First-principles data

PET-OMAD-S (machine-learned potential) predicts that BaAgZn₆ [P4/mmm] has an E_f of -0.07 eV/atom. HSE06 gives pseudobrookite Sc₂TiO₅ (+1.6% biaxial strain parallel to (001)) a computed energy gap of 4.83 eV. LDA predicts that Cu₈In₂Sb [C2/m] has a computed energy gap of 0.00 eV. PBEsol gives Lu₆Bi₂O [Fm3̄m] a computed energy gap of 0.00 eV.